Computed values

DFT (PBEsol) predicts that KAu$_3$S$_2$ (potassium gold sulfide) [C2/m, no. 12] ((001)-plane biaxial strain: -2.25%) has a calculated E$_{gap}$ of 1.04 eV. HSE06 hybrid DFT predicts that tantalum mononitride [P6$_3$mc, no. 186] (fixed WN cell) (remark: doubtful: the gap is so narrow that the bands may be crossed or inverted) has a calculated E$_{gap}$ of 0.14 eV. Experimentally, unstrained TaN (ε, hexagonal B35) has a band gap of 0 eV (a metal, no gap). HSE06@PBE gives ordered Hf$_{0.5}$Zr$_{0.5}$O$_2$ [P2$_1$, no. 4] ((100)-plane biaxial strain: +1.6%) a calculated E$_{gap}$ of 5.65 eV. r2SCAN+rVV10 predicts that CHf$_3$N$_4$V$_2$ [R$\bar{3}$m, no. 166] has a calculated E$_{gap}$ of 0.00 eV. GW (G₀W₀@PBE) gives CaCdZnS3 [P3m1] (+2% biaxial strain in the (0001) plane) a calculated E$_{gap}$ of 2.40 eV. PBEsol+D3(BJ) predicts that BiN$_2$PSr$_6$ [Fm$\bar{3}$m, no. 225] has a calculated E$_{gap}$ of 0.26 eV. DFT (PBEsol) gives cubic perovskite SrNbO3 [Pm-3m] (-2.25% biaxial strain in the (110) plane) a calculated E$_{gap}$ of 0.00 eV. RPBE predicts that ordered Ge$_{0.3}$Si$_{0.7}$ [R3m, no. 160] has a calculated E$_{gap}$ of 0.66 eV. Measurements on Ge0.3Si0.7 (alloy, amorphous) find an optical gap of 1.55 eV (film, hydrogenated (a-Si1-xGex:H), glow discharge).